| Compound | Theory | C–C distance at the transition state (breaking bond) [Å] | Magnitude of the TS imaginary frequency with the slab atoms held fixed [cm^-1] | q_ads(TS), net Bader charge [e] | E_ZPE(TS) − E_ZPE(IS) [eV] |
|---|---|---|---|---|---|
| CCCHCHCHCO(ads) → CHCHCHCC(ads) + CO(ads) on Ir(100) | rev-vdW-DF2 | 1.72 | 328 | -0.73 | -0.04 |
| CH2C(O)CHCO(ads) → CH2C(CH)O(ads) + CO(ads) on Pt(111) | rev-vdW-DF2 | 2.17 | 408 | -0.12 | -0.08 |